Task: estimate the PBEsol on r2SCAN geometries result for vacancy-mediated migration of Fe in ZrC (zirconium monocarbide) (Fm-3m) (C-substitutional, in a pair with V_C, rich limits at Δμi = 0 or zero vacancy formation energy, whichever is reached first, without other compounds) (remark: the same calculation in r2SCAN missed its lab check; diffusion in real samples may be far faster).
Answer: Q with thermal equilibrium vacancies (Zr-rich limit) 1.59 eV and Q with thermal equilibrium vacancies (C-rich limit) 2.56 eV

Q: What does DFT (r2SCAN) give for a free-standing 0.97 nm thick (010) film of HfSi2 (Cmcm) (6 atomic layers, both faces Si-terminated and cut 2.10 Å above the next Hf layer, 300 K, current along [100]) (remark: not checked against measurements)?
A: The ballistic conductance per unit width for a Fermi level shift of -0.2 eV is 11.2 G₀/nm, the ballistic conductance per unit width for a Fermi level shift of -0.1 eV is 11.5 G₀/nm, the ballistic conductance per unit width for a Fermi level shift of +0.1 eV is 10.4 G₀/nm and the ballistic conductance per unit width for a Fermi level shift of +0.2 eV is 9.28 G₀/nm.

Task: estimate the r2SCAN ΔSCF on r2SCAN+rVV10 geometries result for an O atom (bonded to H and C) of intact adsorbed acetic acid on adsorbate-free β-Si3N4(10-10) (coverage 0.76 × 10¹⁴ cm⁻²) (remark: its lab check passed, but had no case like this; at best metastable, as a reacted form is lower; a bond of the surface opens).
Answer: O 1s BE (vs. E_vac of the adsorbate-free surface, one-point calibration to experiment) 538.06 eV

Task: estimate the hybrid DFT (HSE06) result for interstitial H near the SiO2/Si(001) interface (d = 1.2 Å into Si from interface 1, 2-fold Si coordination for q = +1, 1-fold for q = -1) (remark: one site in one model).
Answer: M_tot (spin) for charge state -1 0.00 μB, nearest-neighbour distance of the H atom (H–Si), q = -1 1.605 Å and IAO charge of the H atom, charge state -1 -0.27 e

Q: What does DFT (r2SCAN) give for an In atom (bonded to 5 O and 1 H; to 5 O without the defect; 2.17 Å from the defect) at an O vacancy with one H 3.0 Å away (charge -1; as H on metal; the missing O was bonded to 3 Ga; the metals nearest to the vacant site are Ga at 1.4 Å, Ga at 1.7 Å, Ga at 2.2 Å, Ga at 3.5 Å and Ga at 3.5 Å) in amorphous In-Ga oxide (In:Ga = 1:5) (remark: such values missed their lab check, which had only other elements; a learned potential made the glass; metals trap two of the electrons, and in HSE06 such forms are almost never as stable as charge +1; includes a lasting rearrangement of the glass)?
A: The ¹¹⁵In NMR quadrupolar coupling parameter C_Q is 219 MHz and the electric field gradient asymmetry parameter is 0.65.

Q: What does RPBE on rescaled rev-vdW-DF2 geometries give for Sc substituting for one Ti atom at a depth of 1.8 Å in Si-terminated C54 TiSi2(111) (lattice parameters a < b < c) (remark: the same calculation in rev-vdW-DF2 missed its lab check on pure metals; the clean surface is partly reconstructed)?
A: The substitutional formation energy E_form (Sc supplied by solid scandium, Ti removed to solid titanium) is 0.05 eV and the seg. energy (ref. like site at depth 4.7 Å, negative favors this site) is -0.68 eV.

Task: estimate the DFT-PBEsol result for Hf diffusion along the coincidence interface of Cu(111) with Ta-terminated WC-type TaN(0001) (matched at 4:3 surface cells, rotated by 30°, TaN strained by -0.6% and -0.6%) (remark: the same calculation in r2SCAN missed its lab check; an idealized interface).
Answer: energy of substitutional Hf relative to the lowest-energy Hf configuration there 0.00 eV, E(Hf_Cu + V_Cu pair) − E(most stable Hf state there) 0.11 eV and energy of the Hf interstitial/interstitialcy relative to the lowest-energy Hf configuration there 0.64 eV

Task: estimate the harmonic transition-state theory on r2SCAN+rVV10//rev-vdW-DF2 result for the reaction HCHO* → HCO* + H* on Ru(0001) precovered with 3.1 Me-amd per nm² (1.59 nm² cell, Me-amd: N,N'-dimethylacetamidinate) (remark: the same calculation in rev-vdW-DF2 missed its lab check on clean surfaces' barriers; an adsorbed state may be short-lived).
Answer: log10 of the reverse reaction rate per site in s⁻¹ at unit coverages and 300 °C 7.4